Calculated properties

Task: estimate the HISS result for an O vacancy with added NH near the interface of amorphous La2O3 on amorphous SiO2 (0.5 Å into the amorphous La2O3 from interface 1) (remark: one site in one model; the glass itself may hold the carrier; the passivant doesn't stay bonded at the defect; includes a wider rearrangement of the stack; involves a charge at which the stack's own anions bond to each other; an unsure charge correction; its depth differs with its charge; the same calculation in HSE06 missed its lab check).
Answer: (+6/+5) charge transition level above the VBM of amorphous La$_{2}$O$_{3}$ 0.88 eV